## La2TiIr4Si3 in P-4m2
r²SCAN results
minimum iridium–silicon bond distance d_min: 2.43 Å
minimum titanium–iridium bond distance d_min: 2.53 Å
minimum lanthanum–iridium bond distance d_min: 3.17 Å

## CsCdInCl6 in P312
r²SCAN+rVV10 results
minimum indium–chlorine bond distance d_min: 2.53 Å
minimum cadmium–chlorine bond distance d_min: 2.63 Å
minimum cesium–chlorine bond distance d_min: 3.43 Å

## La2NTe in Cccm
r²SCAN+rVV10 results
minimum lanthanum–nitrogen bond distance d_min: 2.33 Å
minimum lanthanum–tellurium bond distance d_min: 3.35 Å

## ordered Ba0.5Ca0.5MgAg2 in R-3m
r²SCAN results
minimum magnesium–silver bond distance d_min: 2.80 Å
minimum calcium–silver bond distance d_min: 2.97 Å
minimum barium–silver bond distance d_min: 3.40 Å

## Ag-Zn-Al compound AgZn5Al6 in Cmmm
r²SCAN results
minimum zinc–aluminum bond distance d_min: 2.77 Å
minimum silver–aluminum bond distance d_min: 2.81 Å

## Berthollet's salt phase II
r²SCAN results
minimum chlorine–oxygen bond distance d_min: 1.50 Å
minimum potassium–oxygen bond distance d_min: 2.86 Å

## Ce3LaO4Se3 in Amm2
r²SCAN results
minimum lanthanum–oxygen bond distance d_min: 2.34 Å
minimum cerium–oxygen bond distance d_min: 2.35 Å
dNN(Se–Se): 2.51 Å

## NdScGe (neodymium scandium germanide) in I4/mmm
r²SCAN results
minimum scandium–germanium bond distance d_min: 2.91 Å
minimum neodymium–germanium bond distance d_min: 3.18 Å

## Fr3PdH5 in P4/mbm
r²SCAN results
minimum palladium–hydrogen bond distance d_min: 1.65 Å
minimum francium–hydrogen bond distance d_min: 3.05 Å

## C24H12I4N2 in P-1
r²SCAN+rVV10 results
minimum carbon–hydrogen bond distance d_min: 1.08 Å
dNN(C–C): 1.22 Å
minimum carbon–nitrogen bond distance d_min: 1.31 Å
minimum carbon–iodine bond distance d_min: 2.11 Å

## Rh5SnP (rhodium tin phosphide) in P4/mmm
r²SCAN results
minimum rhodium–phosphorus bond distance d_min: 2.38 Å
minimum rhodium–tin bond distance d_min: 2.78 Å

## C2H3KN8O2 in P-1
r²SCAN+rVV10 results
minimum nitrogen–hydrogen bond distance d_min: 1.01 Å
minimum oxygen–nitrogen bond distance d_min: 1.25 Å
minimum carbon–nitrogen bond distance d_min: 1.31 Å
dNN(N–N): 1.31 Å
minimum potassium–oxygen bond distance d_min: 2.72 Å

## ZnCs2PH in P2_1/m
r²SCAN+rVV10 results
minimum zinc–hydrogen bond distance d_min: 1.69 Å
minimum zinc–phosphorus bond distance d_min: 2.32 Å
minimum cesium–hydrogen bond distance d_min: 3.06 Å

## Y2O2(SO4) in C2/c
r²SCAN results
minimum sulfur–oxygen bond distance d_min: 1.47 Å
minimum yttrium–oxygen bond distance d_min: 2.24 Å

## 1T-palladium diselenide
r²SCAN+rVV10 results
minimum palladium–selenium bond distance d_min: 2.52 Å

## Ta2Nb4Si5 in Ibam
r²SCAN results
minimum niobium–silicon bond distance d_min: 2.47 Å
dNN(Si–Si): 2.50 Å
minimum tantalum–silicon bond distance d_min: 2.59 Å

## ZrTi3Fe4 in P4/mmm
r²SCAN results
minimum titanium–iron bond distance d_min: 2.62 Å
minimum zirconium–iron bond distance d_min: 2.69 Å

## Mn-Ni-Zn compound MnNi6Zn2 in Fmmm
r²SCAN results
dNN(Ni–Ni): 2.44 Å
minimum manganese–nickel bond distance d_min: 2.52 Å
minimum nickel–zinc bond distance d_min: 2.53 Å

## TaNb2B6 (tantalum niobium boride) in P6/mmm
r²SCAN results
dNN(B–B): 1.78 Å
minimum niobium–boron bond distance d_min: 2.44 Å
minimum tantalum–boron bond distance d_min: 2.44 Å

## TbEr(PO4)2 in I-4m2
r²SCAN results
minimum phosphorus–oxygen bond distance d_min: 1.54 Å
minimum erbium–oxygen bond distance d_min: 2.29 Å
minimum terbium–oxygen bond distance d_min: 2.31 Å

## C5H6N2O4 in P-1
r²SCAN+rVV10 results
minimum hydrogen–oxygen bond distance d_min: 0.99 Å
minimum hydrogen–nitrogen bond distance d_min: 1.04 Å
minimum carbon–hydrogen bond distance d_min: 1.08 Å
minimum carbon–oxygen bond distance d_min: 1.21 Å

## Ca-Ir-Zn compound CaIrZn4 in Pmma
r²SCAN results
minimum iridium–zinc bond distance d_min: 2.42 Å
minimum calcium–iridium bond distance d_min: 2.86 Å

## Na2NiVS4 (sodium nickel vanadium sulfide) in P-1
r²SCAN results
minimum vanadium–sulfur bond distance d_min: 2.15 Å
minimum nickel–sulfur bond distance d_min: 2.22 Å
minimum sodium–sulfur bond distance d_min: 2.82 Å

## Sr-Rh-Sn compound Sr3Rh2Sn7 in Cmmm
r²SCAN results
minimum rhodium–tin bond distance d_min: 2.60 Å
minimum strontium–tin bond distance d_min: 3.36 Å

## SnRbCsTeSe2 in C2/m
r²SCAN+rVV10 results
minimum tin–selenium bond distance d_min: 2.47 Å
minimum tin–tellurium bond distance d_min: 2.68 Å
minimum rubidium–selenium bond distance d_min: 3.47 Å
minimum cesium–selenium bond distance d_min: 3.66 Å

## Ba2Pd6ZnSi (barium palladium zinc silicide) in R-3m
r²SCAN results
minimum palladium–silicon bond distance d_min: 2.42 Å
minimum palladium–zinc bond distance d_min: 2.49 Å
minimum barium–palladium bond distance d_min: 3.18 Å

## CrBaSbO6 in P312
r²SCAN+U results
minimum chromium–oxygen bond distance d_min: 1.87 Å
minimum antimony–oxygen bond distance d_min: 1.98 Å
minimum barium–oxygen bond distance d_min: 2.72 Å

## Ra2LuPuO6 (radium lutetium plutonium oxide) in Fm-3m
r²SCAN results
minimum plutonium–oxygen bond distance d_min: 2.14 Å
minimum lutetium–oxygen bond distance d_min: 2.21 Å
minimum radium–oxygen bond distance d_min: 3.08 Å

## K3SmEr2O6 (potassium samarium erbium oxide) in C2/m
r²SCAN results
minimum erbium–oxygen bond distance d_min: 2.28 Å
minimum samarium–oxygen bond distance d_min: 2.36 Å
minimum potassium–oxygen bond distance d_min: 2.74 Å

## Sc-Cu-Au compound Sc2CuAu3 in P4mm
r²SCAN results
minimum copper–gold bond distance d_min: 2.76 Å
minimum scandium–gold bond distance d_min: 2.76 Å
minimum scandium–copper bond distance d_min: 2.82 Å

## Li2BeTiO4 (lithium beryllium titanium oxide) in I-4
r²SCAN results
minimum beryllium–oxygen bond distance d_min: 1.66 Å
minimum titanium–oxygen bond distance d_min: 1.82 Å
minimum lithium–oxygen bond distance d_min: 1.96 Å

## Sr-Rh-Ir compound Sr2Rh3Ir in R-3m
r²SCAN results
minimum rhodium–iridium bond distance d_min: 2.70 Å
minimum strontium–rhodium bond distance d_min: 3.15 Å